formula	space group	system	method	remark	result
orthorhombic Sb2Se3	Pnma, #62	point defect W_i	HSE06	the guest may have taken a host atom's site	distance from the W atom to its nearest neighbour, Se (charge +2) 2.42 Å
rock-salt PbSe	Fm-3m	W on Pb's site	DD-RSH-CAM	-	distance from the W atom to its nearest neighbour, Se (charge +1) 2.63 Å; displacement of the W atom from the lattice site (charge +1) 0.05 Å